| formula | space group | system | method | cohesive stress at a rigid separation of 0.25 Å [GPa] | cohesive stress at a rigid separation of 0.45 Å [GPa] | cohesive stress at a rigid separation of 0.65 Å [GPa] | cohesive stress at a rigid separation of 0.9 Å [GPa] | cohesive stress at a rigid separation of 1.4 Å [GPa] | cohesive stress at a rigid separation of 2.2 Å [GPa] |
|---|---|---|---|---|---|---|---|---|---|
| Cu | Fm-3m | cleavage through a sheet of Sc on Cu sites in the (100) plane, 3.92 Sc per nm² or 1 per 4 primitive cells of the plane, neutral cell, cut between atomic planes 1.79 Å apart | r²SCAN | 15.8 | 20.8 | 21.9 | 20.2 | 13.0 | 4.92 |